Crystal & Space group & lab value & Theory & Result \\
\hline
Au1 Ca2 Pd3 & R-3m, rhombohedral & - & DFT-r2SCAN & density 8.53 g/cm^3; ΔE vs. competing phases -14 meV atom⁻¹; atomisation energy per atom 4.06 eV atom⁻¹; density of states at the Fermi level 0.39 per eV per atom \\
kesterite-type Ag$_2$GeS$_4$Zn & - & Ag2GeS4Zn (tetragonal): density 4.6799 g/cm³ (calculated from X-ray lattice parameters) & DFT-r2SCAN & density 4.66 g/cm^3; ΔE vs. competing phases -14 meV atom⁻¹; atomisation energy per atom 3.35 eV atom⁻¹ \\
defect pyrochlore CsW$_2$O$_6$ & - & - & DFT-r2SCAN & density 7.19 g/cm^3; ΔE vs. competing phases 28 meV atom⁻¹; atomisation energy per atom 6.09 eV atom⁻¹; density of states at the Fermi level 0.49 per eV per atom \\
monoclinic LiVO3 & C2/c & density 3.0005 g/cm³ (monoclinic) & DFT-r2SCAN & density 3.03 g/cm^3; ΔE vs. competing phases -4 meV atom⁻¹; atomisation energy per atom 5.48 eV atom⁻¹ \\
Be1 Cd4 Te5 & I-4, tetragonal & - & DFT-r2SCAN & density 5.65 g/cm^3; ΔE vs. competing phases 14 meV atom⁻¹; atomisation energy per atom 2.48 eV atom⁻¹ \\
Mg1 O6 Sr2 W1 & C2/m, monoclinic & - & DFT-r2SCAN & density 6.43 g/cm^3; atomisation energy per atom 6.05 eV atom⁻¹ \\
Ag1 Al2 Cu1 O4 & P-6m2, hexagonal & - & DFT-r2SCAN & density 5.74 g/cm^3; ΔE vs. competing phases 27 meV atom⁻¹; atomisation energy per atom 5.40 eV atom⁻¹ \\
Al2 Si1 Te1 & I-42d, tetragonal & - & r2SCAN+rVV10 & density 3.32 g/cm^3; ΔE vs. competing phases 41 meV atom⁻¹; atomisation energy per atom 3.88 eV atom⁻¹ \\
As4 Ca1 Ga2 Sn1 & I-42m, tetragonal & - & r2SCAN+rVV10 & density 4.62 g/cm^3; ΔE vs. competing phases 180 meV atom⁻¹; atomisation energy per atom 3.40 eV atom⁻¹ \\
Al1 Cu1 Te4 Zn2 & I-42m, tetragonal & - & r2SCAN+rVV10 & density 5.50 g/cm^3; ΔE vs. competing phases -1 meV atom⁻¹; atomisation energy per atom 3.11 eV atom⁻¹ \\
Al1 N2 Zr4 & Cmcm, orthorhombic & - & DFT-r2SCAN & density 6.07 g/cm^3; atomisation energy per atom 6.40 eV atom⁻¹; density of states at the Fermi level 0.46 per eV per atom \\
K2 P2 S6 Sn1 & P-3, trigonal & - & r2SCAN+rVV10 & density 2.81 g/cm^3; ΔE vs. competing phases 36 meV atom⁻¹; atomisation energy per atom 3.56 eV atom⁻¹ \\
Al4 Co1 Cu3 & P4/mmm, tetragonal & - & DFT-r2SCAN & density 5.95 g/cm^3; ΔE vs. competing phases 20 meV atom⁻¹; atomisation energy per atom 4.15 eV atom⁻¹; density of states at the Fermi level 0.16 per eV per atom \\
Y4P3 & R-3m & - & optB86b-vdW & density 4.33 g/cm^3; ΔE vs. competing phases 23 meV atom⁻¹; density of states at the Fermi level 0.28 per eV per atom \\
Ni1 O4 Se1 & Cmcm, orthorhombic & density 4.808 g/cm³ (NiSO4 type, 298 K, X-ray density, X-ray powder diffraction) & DFT-r2SCAN & density 4.82 g/cm^3; ΔE vs. competing phases -47 meV atom⁻¹; atomisation energy per atom 3.97 eV atom⁻¹ \\
B2 Co2 Hf1 & I4/mmm, tetragonal & - & DFT-r2SCAN & density 10.55 g/cm^3; ΔE vs. competing phases 16 meV atom⁻¹; density of states at the Fermi level 0.32 per eV per atom \\
cubic VN & - & density 6.1 g/cm³ (300 K), cohesive energy 6.25 eV per atom (rock-salt) & DFT-r2SCAN & density 6.05 g/cm^3; ΔE vs. competing phases 132 meV atom⁻¹; atomisation energy per atom 5.95 eV atom⁻¹; density of states at the Fermi level 0.80 per eV per atom \\
Ga2 In1 Ni3 & P6/mmm, hexagonal & - & DFT-PBEsol & density 8.14 g/cm^3; ΔE vs. competing phases 14 meV atom⁻¹; density of states at the Fermi level 0.48 per eV per atom \\
Au1 K3 Si4 & Pmmn, orthorhombic & - & DFT-r2SCAN & density 3.03 g/cm^3; ΔE vs. competing phases -28 meV atom⁻¹; atomisation energy per atom 3.29 eV atom⁻¹ \\
B3 O6 Sc1 & Ibam, orthorhombic & - & DFT-r2SCAN & density 3.23 g/cm^3; ΔE vs. competing phases 67 meV atom⁻¹; atomisation energy per atom 6.82 eV atom⁻¹ \\
Nb1 O6 Sb1 Ti1 & P-1, triclinic & - & DFT-r2SCAN & density 5.37 g/cm^3; ΔE vs. competing phases 7 meV atom⁻¹; atomisation energy per atom 6.05 eV atom⁻¹ \\
B$_2$O$_3$-I & - & density 2.56 g/cm³ (B2O3-I (hexagonal)), cohesive energy 6.4718 eV per atom (hexagonal, 0 K) & DFT-r2SCAN & density 2.52 g/cm^3; ΔE vs. competing phases -1553 meV atom⁻¹; atomisation energy per atom 6.72 eV atom⁻¹ \\
Li2 O6 Sn1 Te1 & Pnn2, orthorhombic & - & DFT-r2SCAN & density 5.41 g/cm^3; ΔE vs. competing phases -10 meV atom⁻¹; atomisation energy per atom 4.32 eV atom⁻¹ \\
Cd1 Mg2 Se5 Zn2 & Cmc2$_1$, orthorhombic & - & r2SCAN+rVV10 & density 4.57 g/cm^3; ΔE vs. competing phases 20 meV atom⁻¹; atomisation energy per atom 3.23 eV atom⁻¹ \\
Bi1 Sc3 Te2 & R-3m, rhombohedral & - & DFT-r2SCAN & density 6.31 g/cm^3; ΔE vs. competing phases 5 meV atom⁻¹; atomisation energy per atom 4.33 eV atom⁻¹; density of states at the Fermi level 0.45 per eV per atom \\
MnFe2Ge3 & Cmmm & - & DFT-r2SCAN & density 7.24 g/cm^3; ΔE vs. competing phases 52 meV atom⁻¹; atomisation energy per atom 4.07 eV atom⁻¹; density of states at the Fermi level 0.43 per eV per atom \\
Ni3Sn-type Ti$_3$In & - & - & DFT-r2SCAN & density 5.96 g/cm^3; ΔE vs. competing phases 21 meV atom⁻¹; atomisation energy per atom 4.28 eV atom⁻¹; density of states at the Fermi level 0.68 per eV per atom \\
Hf2 Te3 & R-3, rhombohedral & - & r2SCAN+rVV10 & density 8.91 g/cm^3; ΔE vs. competing phases 11 meV atom⁻¹; atomisation energy per atom 5.08 eV atom⁻¹; density of states at the Fermi level 0.37 per eV per atom \\
ordered Mg$_{0.8}$Zn$_{0.2}$Se & P2$_1$, monoclinic & - & DFT-r2SCAN & density 3.62 g/cm^3; ΔE vs. competing phases 8 meV atom⁻¹; atomisation energy per atom 3.44 eV atom⁻¹ \\
Gd2Ni2Pb & Cmmm & - & DFT-r2SCAN & density 10.02 g/cm^3; ΔE vs. competing phases 28 meV atom⁻¹; atomisation energy per atom 4.51 eV atom⁻¹; density of states at the Fermi level 0.66 per eV per atom \\
Hg2 O4 Pb1 & Pbam, orthorhombic & - & DFT-r2SCAN & density 10.96 g/cm^3; ΔE vs. competing phases 51 meV atom⁻¹; atomisation energy per atom 2.75 eV atom⁻¹ \\
Cd1 Ru1 Sc2 & P4/mmm, tetragonal & - & DFT-r2SCAN & density 6.57 g/cm^3; ΔE vs. competing phases -34 meV atom⁻¹; atomisation energy per atom 4.40 eV atom⁻¹; density of states at the Fermi level 0.52 per eV per atom \\